Calculated properties

Ru2Nd5O12 (C2/m) by DFT-r2SCAN -> crystallographic density D_x 6.71 g/cc, decomposition energy ΔE_d (compound minus competing phases) -34 meV/atom
Ge4SiS6 (Cc) by DFT-HSE06 -> calculated energy gap 2.2 eV
AlSbO4·H2O (P-1) by DFT-r2SCAN -> average volume per atom 10 Å³/atom
Pr2CoC (Immm) by DFT-r2SCAN -> crystallographic density D_x 6.21 g/cc, decomposition energy ΔE_d (compound minus competing phases) -20 meV/atom, total density of states (TDOS) at E_F 0.59 per eV per atom
LiC3O3N3H3Cl (R3m) by r2SCAN+rVV10, harmonic -> lowest optical phonon frequency ω_opt(Γ) in r2SCAN (< 0 if imaginary) 32 cm^-1, r2SCAN maximum zone-center phonon frequency without the nonanalytic correction 3201 cm^-1, lowest cell-doubling phonon frequency (r2SCAN, negative if imaginary) -30 cm^-1, most negative vibrational frequency with the r2SCAN meta-GGA (0 if all frequencies are real) -30 cm^-1, maximum phonon wavenumber at the r2SCAN level 3223 cm^-1
Ca3BO3As (P63/mmc) by r2SCAN+rVV10 -> crystallographic density D_x 3.16 g/cc, decomposition energy ΔE_d (compound minus competing phases) -23 meV/atom, atomization energy per atom 5.73 eV/atom
GaCo6Mn5 (Cmmm) by DFT-r2SCAN -> E_form -0.1 eV/atom
D03 GaFe3(311) surface (Fm-3m) by DFT-r2SCAN -> work function Φ 4.0 eV
antiperovskite SnCo3C by DFT-r2SCAN -> average volume per atom 11 Å³/atom
VS (P63/mmc) by DFT-r2SCAN -> magnetization μ_0M (r2SCAN) 0.00 T
Pt12Si5 (I4/m) by DFT-r2SCAN -> average volume per atom 15 Å³/atom
delta-TaN (Fm-3m) by DFT-r2SCAN -> crystallographic density D_x 15.24 g/cc, decomposition energy ΔE_d (compound minus competing phases) 397 meV/atom, atomization energy per atom 7.33 eV/atom, total density of states (TDOS) at E_F 0.37 per eV per atom [experiment: density 15.6 g/cm³ (δ, fcc); TaN (hexagonal, P-62m): cohesive energy 7.8 eV per atom (atomization enthalpy at 298 K, thermochemical cycle)]